First-principles data

PW6B95-D3(BJ)//ωB97X-D3(BJ) run on reaction AlH(CH3)2(g) + Si2H6(g) → Al(SiH3)(CH3)2(g) + SiH4(g) (remark: not checked against measurements) finished: Δ_rH(298 K) = -3.3 kJ/mol
r²SCAN run on ditantalum silicide (I4/mcm), after r2SCAN structural relaxation finished: mean Fermi velocity v_F = 4.46 ×10⁵ m/s
r²SCAN run on α-gallium oxide (R-3c), phosphorus atom occupying a gallium lattice site, neutral charge state finished: P self-force constant along the softest principal axis = 24.2 eV/Å², intermediate principal on-site spring constant k_mid of phosphorus = 24.3 eV/Å², on-site force constant of P along the stiffest direction = 24.3 eV/Å²
PBEsol + Landauer transport run on Σ83 (119)[1-10] symmetric tilt grain boundary in fcc Ir (remark: the same calculation in r2SCAN missed its lab check) finished: resistance-area product = 0.567 fΩ m², average electron reflection coefficient = 53.7 %, conductance per area from the Landauer formula = 0.9472 ×10¹⁵ S/m²
r²SCAN run on amorphous-phase InGaZnO4, O atom (bonded to 2 In and 1 Ga at 1.85 to 2.13 Å), defect-free quenched configuration #7 (remark: such values missed their lab check; a learned potential made the glass) finished: ¹⁷O quadrupolar coupling constant C_Q = 5.21 MHz, EFG asymmetry parameter η = 0.30
PBEsol on r²SCAN+rVV10 geometries run on free-standing Hf0.5Zr0.5O2 slab (parent phase: polar orthorhombic Pca21, orientation: (001), cation layers: 6), polar axis along c, alternating Hf/Zr layers, uptake of 1 HF per 26 Å² on each face, face polarity labels taken from the as-cut slab (remark: not checked against measurements; the film left that phase as it relaxed, and what it became depends on the search; sensitive to the arrangement of H) finished: vacuum-level shift on going from the negatively to the positively polarised face = 0.00 eV
ωB97M-V/SMD//B3LYP-D4 run on transition state 1 of the Si(NH2)(OH)2-N(SiH3)2 + OH⁻ reaction in water (Si-N cleavage, silicon nitride cluster model), 3 further explicit waters, etchant at 1 mol/L, associative path; at this point: Si-O forms and H transfer finished: WBI(Si–N_leaving) = 0.67, net atomic charge of the silicon centre from intrinsic atomic orbitals = 1.80 e, intrinsic atomic orbital (IAO) charge of the departing nitrogen = -1.33 e, Si-O Wiberg bond order (forming bond) = 0.18
rev-vdW-DF2 run on the reaction CH3CH2CH2* → CH3CHCH2* + H* on Mo(110) (remark: this method missed its lab check) finished: activation energy (E_a) relative to the adsorbed reactant state = 0.24 eV
transition-state theory on r²SCAN+rVV10 run on a-HfO2 with 6.7 F/nm², MoF6 adsorbed, simulation cell cross-section 1.19 nm² (remark: not checked against measurements; includes a rearrangement of the surface; one patch of a glass that a learned potential made; the slab has a lower form) finished: Arrhenius activation energy for molecular desorption (250 °C) = 1.61 eV, lg(A/s⁻¹) for desorption of the undissociated molecule, T = 250 °C = 18.0, lg(k_des/s⁻¹), molecular desorption, T = 150 °C = -1.1, lg(k_des/s⁻¹), molecular desorption, T = 250 °C = 2.6, lg(k_des/s⁻¹), molecular desorption, T = 350 °C = 5.0, lg(k_des/s⁻¹), molecular desorption, T = 450 °C = 6.8
RPBE run on YNi4Si (Cmmm), in the setting with a < b (remark: not checked against measurements) finished: electron-phonon interaction constant lambda = 0.269, electron–phonon transport coupling parameter λ_tr for current along a = 0.267, transport e-ph coupling strength in the b direction, λ_tr,b = 0.278, λ_tr,c = 0.257, ω_log = 19.3 meV
LAK + Boltzmann transport with a constant relaxation time run on La7Ni3 (P63mc), after r2SCAN structural relaxation (remark: the same calculation in r2SCAN missed its lab check on Hall coefficients for a constant mean free path) finished: ordinary Hall coefficient for B ∥ a and ω_cτ ≪ 1 at 295 K (R_H < 0 for electrons) = 4.99 ×10⁻¹⁰ m³/C, ordinary weak-field Hall coefficient at 295 K with the field along the c axis (negative for electron-like carriers) = -8.64 ×10⁻¹⁰ m³/C, direction-averaged ordinary low-field Hall coefficient R_H at 295 K (negative for electrons) = 0.444 ×10⁻¹⁰ m³/C
r²SCAN with a full core hole run on amorphous In-Ga-Zn-O (In:Ga:Zn = 1:2:1), O atom (neighbours Ga at 1.89 Å (which has 4 O), In at 2.22 Å (5 O), In at 2.23 Å (5 O), In at 2.44 Å (6 O); 1.75 Å from the defect) at an O vacancy (charge +2; the missing O was bonded to 2 In and 1 Ga; nearest metals Ga at 2.0 Å, In at 2.0 Å, In at 2.9 Å, In at 3.4 Å and Ga at 3.5 Å), 1 eV smearing, energy calibration from the experimental ZnO peak position (remark: such values missed their lab check; a learned potential made the glass; includes a lasting rearrangement of the glass) finished: O K-edge XANES onset energy at σ = 0.25 Mb = 531.94 eV, intensity-weighted mean energy of the O K-edge absorption (528–548 eV) = 538.17 eV, photon energy of the 1st of 2 absorption maxima at the oxygen K edge = 533.3 eV, O K-edge XAS peak position (peak 2 of 2) = 536.7 eV
r²SCAN-D4//ωB97X-D3(BJ) run on the gas-phase dissociative ionization e⁻ + InMe(SMe) → InMe⁺ + SMe + 2 e⁻ (remark: not checked against measurements) finished: thermodynamic threshold (T = 0 K) = 8.95 eV
GGA-PBEsol run on La3In4Ge (I4/mcm), r2SCAN structure finished: specific Sharvin conductance, (001) plane = 0.235 ×10¹⁵ S/m², specific Sharvin conductance, (100) plane = 0.252 ×10¹⁵ S/m², specific Sharvin conductance, (110) plane = 0.250 ×10¹⁵ S/m², specific Sharvin conductance, (101) plane = 0.249 ×10¹⁵ S/m², specific Sharvin conductance, (111) plane = 0.246 ×10¹⁵ S/m²
r²SCAN+rVV10//rev-vdW-DF2 run on HCO* on γ-TiAl(110) with Al termination (remark: the same calculation in rev-vdW-DF2 missed its lab check; some starts fell apart, so it may be short-lived; the slab's lower magnetic state isn't used) finished: E_f [CH4(g)/H2O(g)/H2(g) reference] = 0.97 eV
r²SCAN+rVV10 run on vacancy–substitutional complex V_S–Cr_W in a freestanding 2H-WS2 sheet (remark: not checked against measurements) finished: formation energy when neutral (from bcc Cr, bcc W and α-S) = 3.82 eV
PBEsol (partly with r²SCAN force constants) + T-matrix and Boltzmann transport run on cubic indium oxide, antimony atom occupying an indium lattice site, indium site of S6 point symmetry, charge q = +2, scattering from mobile carriers omitted, [defect] = 1 × 10²⁶ m⁻³, temperature 300 K, relaxation-time approx. (remark: the same calculation in r2SCAN missed its lab check on dopants that give free carriers; the defect's scattering is probably a little low) finished: frequency below which phonons contribute 50% of κ_L = 1.5 THz, phonon MFP Λ at κ_cum/κ_L = 50% = 130 nm
HSE run on 3R-molybdenum disulfide (R3m), nitrogen atom occupying a sulfur lattice site, Wyckoff 3a site, 3-fold coordinated by Mo, mean neighbour distance 2.40 Å (remark: may be too deep; not checked against measurements) finished: trap level E_t − E_v (1-/0) = 0.31 eV, trap depth E_c − E_t (1-/0) = 1.02 eV
rev-vdW-DF2 run on net process consuming one Rh(CH2CHCH2)3(g) and 27/8 (CH3)3CNH2(g) and releasing 21/4 CH3CH2CH3(g) and 27/8 CH2CNH(g) per atom of solid Rh deposited (remark: this method missed its lab check, putting depositions too far uphill) finished: reaction energy (electronic) = 2.32 eV, free energy change of the reaction at 200 °C, 1 bar of each gas = -1.76 eV, free energy change of the reaction at 300 °C, 1 bar of each gas = -2.52 eV, free energy change of the reaction at 400 °C, 1 bar of each gas = -3.27 eV
rev-vdW-DF2 run on CO on the (0001) surface of ruthenium precovered with 9.8 oxygen atoms per nm², cell cross-section 1.02 nm^2 (remark: this method missed its lab check on clean surfaces) finished: energy of adsorption (negative = exothermic) = -1.76 eV, change in E_ads with respect to the pristine surface (positive = less strongly bound) = 0.27 eV
ωB97M-V//r²SCAN+rVV10 run on SiMeCl3 adsorbed on hydroxylated monoclinic ZrO2(-111), with 4.5 bridging OH per nm², adsorbed without dissociation, 0.75/nm² (remark: not checked against measurements; partly dissociated, with a bond stretched by over 18%; at best metastable, as a reacted form is lower in r2SCAN+rVV10; a bond of the surface opens) finished: adsorption energy, defined as E(adsorbate/surface) − E(surface) − E(free adsorbate) = -1.97 eV
harmonic transition-state theory on rev-vdW-DF2 run on C2H2* → 2 CH* on Al/Ir-terminated IrAl(110) (remark: this method missed its lab check on barriers) finished: 200 °C forward rate constant, log10(k/s⁻¹) = -7.2, 300 °C forward rate constant, log10(k/s⁻¹) = -3.6, 400 °C forward rate constant, log10(k/s⁻¹) = -1.1, log10 of the reverse rate coefficient in s⁻¹ per surface site at 300 °C, for unit coverages of the reacting species = 4.8, log10 of the fraction of gas-phase collisions with the surface that lead to reaction at 300 °C = 0.0
RPBE//rev-vdW-DF2 run on WBr_ads → W_ads + Br_ads on tetragonal-phase WSi2(112), Si-terminated (remark: this method puts whole depositions too far uphill) finished: energy change of the surface reaction, each species adsorbed on its own = 1.03 eV
RPBE + defect scattering theory run on PtSi (Pnma), Co on Si's site (remark: not checked against measurements; the crystal distorts easily, so it may depend on the cell; the functionals differ widely) finished: Tr(Δρ_0)/(3c) (c → 0) = 22.7 μΩ cm per at.%
B2GP-PLYP-D3(BJ)//ωB97X-D3(BJ) run on gas-phase dissociative electron attachment e⁻ + TeH(OEt) → TeH⁻ + OEt (remark: not checked against measurements; a structure keeps a stray imaginary mode) finished: thermodynamic threshold (T = 0 K) = 0.09 eV
r²SCAN+rVV10 run on wurtzite AlN containing 8.33 at.% lutetium relative to total cations, film orientation (0001), +2% biaxial strain, Al44Lu4N48 simulation cell, one quasi-random structure finished: calculated density = 3.997 g/cm³, effective frequency of polar phonons polarized perpendicular to c = 620 1/cm, effective polar phonon frequency along c = 553 1/cm
r²SCAN+rVV10//rev-vdW-DF2 run on the reaction Ta(CH3)2(NH2)Cl2* → Ta(CH3)(NH2)Cl2* + CH3* on N-terminated ε-TaN(10-11) (remark: the same calculation in rev-vdW-DF2 missed its lab check) finished: activation energy (E_a) relative to the adsorbed reactant state = 0.38 eV
r²SCAN+rVV10 run on β-Si3N4(0001) with 6.0 NH2 and 6.0 NH per nm², etch step (*N)2(*NH)Si(SH) + HF(g) → (*N)2SiF(SH) + *NH2 (HF breaking the Si-N back bond (to *NH)), 1.50 nm² cell (remark: charges from the smooth valence density) finished: summed Bader partial charge of the atoms supplied by the gas (after reaction, before product desorption) = -0.35 e
harmonic transition-state theory on r²SCAN+rVV10//rev-vdW-DF2 run on the reaction Ti(CH3)2Cp2* → Ti(cyclo[CCHCHCHCH])(CH3)2(Cp)* + H* on Si-terminated TiSi(210) (axes b < c < a) (remark: the same calculation in rev-vdW-DF2 missed its lab check on barriers) finished: 200 °C forward rate constant, log10(k/s⁻¹) = 0.9, 300 °C forward rate constant, log10(k/s⁻¹) = 3.0, 400 °C forward rate constant, log10(k/s⁻¹) = 4.4, log10 of the reverse rate coefficient in s⁻¹ per surface site at 300 °C, for unit coverages of the reacting species = -1.7, log10 of the fraction of gas-phase collisions with the surface that lead to reaction at 300 °C = -5.3
r²SCAN+rVV10//rev-vdW-DF2 run on rock-salt nickel hydride (remark: not checked against measurements) finished: formation enthalpy = -0.03 eV atom⁻¹ [experimental value: formation enthalpy = -4.4 kJ/mol, or -0.0228 eV/atom]
HSE06 on r²SCAN geometries run on amorphous In-Zn-O with In:Zn = 1:3, Zn atom (bonded to 4 O; 1.68 Å from the defect) at an O vacancy (charge +2; the missing O was bonded to 3 In and 1 Zn; nearest metals Zn at 1.7 Å, In at 2.6 Å, In at 2.7 Å, In at 2.8 Å and Zn at 3.2 Å) (remark: such values missed their lab check; a learned potential made the glass; includes a lasting rearrangement of the glass) finished: ⁶⁷Zn C_Q = 26.2 MHz
GGA-PBEsol run on epitaxial Os film lattice-matched in plane to bare W-terminated WC(0001) (remark: the same calculation in r2SCAN+rVV10 missed its lab check on wetting) finished: formation energy per atom of monolayer 1 relative to the unstrained bulk metal (negative = wetting) = -0.06 eV, differential formation energy per atom of monolayer 2 (reference: unstrained bulk metal) = 0.58 eV, differential formation energy per atom of monolayer 3 (reference: unstrained bulk metal) = 0.16 eV, change in surface energy on adding the first monolayer, relative to the bulk metal = -0.12 J/m², −E_ads per atom for the first monolayer, relative to free atoms (positive = bound) = 9.52 eV